[r2SCAN+SOC] monoclinic RhLa6P2S3 (C2/m), neutral La vacancy (next to 2 P, 1 Rh and 3 S), 36-atom cell: density of states within about 0.4 eV of the Fermi level = 0.436 states/eV per atom
[HSE06 hybrid DFT] tetragonal Pd2SrGeP (I4mm): density of states within about 0.4 eV of the Fermi level = 0.353 states/eV per atom
[HSE06 hybrid DFT] SrNiSi3 (I4mm), Ge substituting for Si (5-fold site), 1 in 27: density of states within about 0.4 eV of the Fermi level = 0.274 states/eV per atom
[BEEF-vdW] SrGa6 (P4/mmm), neutral Sr interstitial, 28-atom cell: density of states within about 0.4 eV of the Fermi level = 0.288 states/eV per atom
[OFR2] CaYIr4 (F-43m), neutral H interstitial, 24-atom cell: density of states within about 0.4 eV of the Fermi level = 0.744 states/eV per atom
[BLYP] trigonal Al2CuNiCo (P3m1), Au at the Cu position, 1 in 6: density of states within about 0.4 eV of the Fermi level = 0.583 states/eV per atom
[HSE06+D3(BJ)] trigonal PdSeS (P3m1), Cl at the S position, 1 in 9: density of states within about 0.4 eV of the Fermi level = 0.250 states/eV per atom
[rMS-RPBEl] monoclinic Ga3NiFe8 (C2), far pair: density of states within about 0.4 eV of the Fermi level = 0.622 states/eV per atom, spin polarisation near the Fermi level = -37.79 %, net spin moment of the cell = 38.6 μB, largest spin moment on one atom = 2.489 μB
[BEEF-vdW] orthorhombic GaSc3O (Pmmm): density of states within about 0.4 eV of the Fermi level = 0.601 states/eV per atom
[GGA-PBEsol] tetragonal Ru2Sr2O7 (I41/amd), Cl at the O position (next to 4 Sr), 1 in 28 (remark: doubtful): density of states within about 0.4 eV of the Fermi level = 0.585 states/eV per atom, net spin moment of the cell = 0.008 μB, largest spin moment on one atom = 0.891 μB
[BLYP] hexagonal CuSrSb (P63/mmc), Lu at the Sr position, 25% Lu: density of states within about 0.4 eV of the Fermi level = 0.302 states/eV per atom
[GGA-PBEsol] PtPd2Al (Fmmm), Sn substituting for Al, 1 in 8: density of states within about 0.4 eV of the Fermi level = 0.563 states/eV per atom
[r2SCAN+SOC] monoclinic Ga3Y7N2 (P2/m), In at the Ga position (12-fold site), 1 in 6: density of states within about 0.4 eV of the Fermi level = 0.388 states/eV per atom
[r2SCAN meta-GGA] kappa-Mo4Zr9O3, F at the O position, 1 in 6: density of states within about 0.4 eV of the Fermi level = 0.640 states/eV per atom
[HSE06 hybrid DFT] trigonal PtRh2Mg6 (P-3m1): density of states within about 0.4 eV of the Fermi level = 0.234 states/eV per atom
[r2SCAN meta-GGA] rhombohedral Al5Mn2 (R-3m), vanadium at the Mn position, 1 in 8: density of states within about 0.4 eV of the Fermi level = 0.598 states/eV per atom, spin polarisation near the Fermi level = -46.96 %, largest spin moment on one atom = 2.761 μB
[r2SCAN+SOC] hexagonal Ga2Pd3Ba (P6/mmm), neutral Ba vacancy, 36-atom cell: density of states within about 0.4 eV of the Fermi level = 0.297 states/eV per atom
[HSE06 hybrid DFT] trigonal PtSnNbS6 (P3m1), Ta at the Pt position, 1 in 4: density of states within about 0.4 eV of the Fermi level = 0.266 states/eV per atom
[GAM] tetragonal In4AuNi (P4/mmm), neutral Ni vacancy, 24-atom cell: density of states within about 0.4 eV of the Fermi level = 0.413 states/eV per atom
[HSE06 hybrid DFT] hexagonal NbTiGe (P-62m), neutral Nb vacancy, 27-atom cell: density of states within about 0.4 eV of the Fermi level = 0.367 states/eV per atom
[GAM] orthorhombic Ir2SrB2 (Fddd), neutral B vacancy, 30-atom cell: density of states within about 0.4 eV of the Fermi level = 0.253 states/eV per atom
[MS1] tetragonal ordered CaPd2Sn0.5Ge1.5 (P-4m2), As at the Ge position (4-fold site), 1 in 12: density of states within about 0.4 eV of the Fermi level = 0.472 states/eV per atom
[GGA-PBEsol] tetragonal YC2 (I4/mmm), W substituting for Y, 1 in 16: density of states within about 0.4 eV of the Fermi level = 0.260 states/eV per atom
[r2SCAN meta-GGA] Sc2Ni3Cu3 (R32): density of states within about 0.4 eV of the Fermi level = 0.531 states/eV per atom